Simulation summary

compound & space group & theory & remark & result & measured \\
\hline
HoPm₃Tl₄S₈ & R3̄m, #166 & r2SCAN+rVV10 & 4f levels left out & energy above hull 3 meV/atom; density 6.49 g/cm³; formation energy with spin-orbit coupling -1.668 eV/atom & - \\
Cd₂LiCsBr₆ & C2/c, #15 & r2SCAN+rVV10 & - & electrons per atom (filled shells, Cs 5p) 6.0; band centre from the valence band top (filled shells, Cs 5p) -6.34 eV; electrons per atom (filled shells, Cd 4d) 10; band centre from the valence band top (filled shells, Cd 4d) -7.05 eV; electrons per atom (filled shells, Br 4p) 5.7; band centre from the valence band top (filled shells, Br 4p) -1.23 eV & - \\
Hf2MoPd & P4/mmm & DFT (r2SCAN) & - & nearest neighbours (Hf–Mo) 2.83 Å; nearest neighbours (Hf–Pd) 2.90 Å & - \\
Co₃Fe₃Si₂ & Pmmm, #47 & DFT (r2SCAN) & - & mean interband ε2 from 800 to 2500 nm 28 & - \\
GaIr₃La₆ & P2₁/m, #11 & DFT (r2SCAN) & - & field gradient Vzz (Ga) 5.29 ×10²¹ V/m²; field gradient's asymmetry (Ga) 0.95; quadrupole coupling size (Ga) 21.9 MHz; highest NQR line (Ga) 12.5 MHz & - \\
AgCa₃C & P1̄, #2 & DFT (r2SCAN) & - & mean Bader basin volume (Ca) 22.9 Å³; mean Bader basin volume (Ag) 50.2 Å³; mean Bader basin volume (C) 19.9 Å³ & - \\
C₅H₉Br₃O₂ & P2₁/m, #11 & r2SCAN+rVV10 & - & nearest neighbours (C–H) 1.09 Å; nearest neighbours (C–O) 1.43 Å; nearest neighbours (C–Br) 1.94 Å & - \\
Zn₂ScSi₂ & C2/m, #12 & DFT (r2SCAN) & - & permittivity at 633 nm (ε1) 2.7; permittivity at 633 nm (ε2) 19 & - \\
Ga₃CuNi₄La₂ & P4̄m2, #115 & DFT (r2SCAN) & - & permittivity at 633 nm (ε1) -7.9; permittivity at 633 nm (ε2) 19 & - \\
Cu₉Mn₃La₂P₇ & P6̄, #174 & DFT (r2SCAN) & - & electrons per atom (filled shells, La 5d) 2.3; electrons per atom (filled shells, La 4f) 0.3; band centre from the Fermi level (filled shells, La 4f) -2.36 eV; electrons per atom (filled shells, Mn 3d) 5.6; band centre from the Fermi level (filled shells, Mn 3d) -3.58 eV; electrons per atom (filled shells, Cu 3d) 9.7 & - \\
K3AuGe4 & Pmmn & r2SCAN shifted to the HSE06 gap & - & calculated onset above band gap 0.32 eV; onset of direct absorption at 10 per μm 1.58 eV; efficiency of an ideal solar cell 0.5 μm thick by direct absorption 23.9 % & - \\
Ag₃Pt & C2/m, #12 & DFT (r2SCAN) & - & permittivity at 633 nm (ε1) -7.6; permittivity at 633 nm (ε2) 14 & - \\
C₈H₁₀O₄ & P2₁/c, #14 & r2SCAN+rVV10 & - & electron density of states mass 3.6 m_e; effective density of conduction states at 300 K 1.7e+20 per cm³; distance to the next conduction band 0.00 eV; hole mass 6.2 m_e; hole density of states mass 5.9 m_e; effective density of valence states at 300 K 3.6e+20 per cm³ & - \\
Al₂Cu₂NbTa & Amm2, #38 & DFT (r2SCAN) & - & width of hyperbolic range 0.00 eV; mean interband ε2 from 800 to 2500 nm 50 & - \\
HgCl₂ & Pnma, #62 & r2SCAN+rVV10 & - & electrons per atom (filled shells, Hg 5d) 9.9; band centre from the valence band top (filled shells, Hg 5d) -5.23 eV; electrons per atom (filled shells, Cl 3p) 5.5; band centre from the valence band top (filled shells, Cl 3p) -1.50 eV & - \\
SrNi4C2 & Cmmm & DFT (r2SCAN) & - & states at the Fermi level 0.34 per eV per atom & - \\
Tl₅Se₂I & I4/mcm, #140 & r2SCAN+rVV10 & - & formation energy -0.51 eV per atom & formation enthalpy -345.3 kJ/mol (298 K, EMF) \\
RuFe₂Si & P4mm, #99 & DFT (r2SCAN) & - & calculated band gap 0.00 eV & - \\
Zn₂ScY₃ & Pmc2₁, #26 & DFT (r2SCAN) & - & mean Bader basin volume (Y) 19.7 Å³; mean Bader basin volume (Sc) 16.6 Å³; mean Bader basin volume (Zn) 35.6 Å³ & - \\
Y3Ag3TeS8 & R-3m & r2SCAN+SOC & - & valence spin splitting 0.00 meV; valence spin splitting coefficient α 0.00 eV Å; conduction spin splitting 0.00 meV; conduction spin splitting coefficient α 0.00 eV Å & - \\
Ca3MgIr3 & Cmcm & DFT (r2SCAN) & - & nearest neighbours (Ir–Ir) 2.50 Å; nearest neighbours (Mg–Ir) 2.62 Å; nearest neighbours (Ca–Ir) 3.00 Å & - \\
La4RhInGe4 & C2/m & DFT (r2SCAN) & metallic, and in good metals electrons carry most of the heat & bulk over shear modulus 2.00; longitudinal sound speed 4.06 km/s; transverse sound speed 2.22 km/s; mean sound speed 2.48 km/s; Debye temperature 253 K; minimum lattice thermal conductivity 0.56 W/(m K) & - \\
NbRh2Ir & P4/mmm & DFT (r2SCAN) & metallic, and in good metals electrons carry most of the heat & bulk over shear modulus 1.66; longitudinal sound speed 6.18 km/s; transverse sound speed 3.57 km/s; mean sound speed 3.97 km/s; Debye temperature 483 K; minimum lattice thermal conductivity 1.2 W/(m K) & - \\
natroxalate (Na₂C₂O₄) & - & DFT (r2SCAN) & - & field gradient Vzz (Na) 0.98 ×10²¹ V/m²; field gradient's asymmetry (Na) 0.83; quadrupole coupling size (Na) 2.47 MHz; highest NQR line (Na) 1.37 MHz; field gradient Vzz (C) 3.93 ×10²¹ V/m²; field gradient's asymmetry (C) 0.22 & - \\
SnClF & Pnma & r2SCAN+rVV10 shifted to the HSE06 gap & - & refractive index at 589 nm (along a) 2.05; refractive index at 589 nm (along b) 2.01; refractive index at 589 nm (along c) 2.13 & - \\
CdHgSe₂ & Cm, #8 & r2SCAN+rVV10 & - & mean electron effective mass 0.04 electron masses & - \\
Mg(BF4)2 & C2/m & r2SCAN+rVV10 & - & hole mass (along b) 6.5 m_e; hole mass (at 39° from the normal to the ab plane) 7.1 m_e & - \\
Nb₂LiNaTe₄ & P3̄m1, #164 & DFT (r2SCAN) & - & distance to the next valence band 0.42 eV & - \\
AcPdIrO6 & P-31c & DFT (r2SCAN) & - & nearest neighbours (Ir–O) 1.96 Å; nearest neighbours (Pd–O) 2.00 Å; nearest neighbours (Ac–O) 2.52 Å & - \\
Fe2PaHfO8 & I-4m2 & r2SCAN+U & - & sizes of spin moments (with spin-orbit coupling, Fe) 3.57 μB; net spin moment (with spin-orbit coupling) 9.00 μB per formula unit & - \\
Pt2Mo-type Ni₂Mo & Immm, #71 & DFT (r2SCAN) & - & plasma frequency 5.42 eV; rms Fermi velocity 4.43 ×10⁵ m/s; resistivity times mean free path 8.28 ×10⁻¹⁶ Ω m²; lowest plasma frequency 4.08 eV; highest plasma frequency 6.95 eV; resistivity times mean free path along best axis 5.61 ×10⁻¹⁶ Ω m² & - \\
SrDy2S4 & Pnma & DFT (r2SCAN) & - & elastic constant (C44) 42.4 GPa; elastic constant (C55) 26.8 GPa; elastic constant (C66) 32.0 GPa & - \\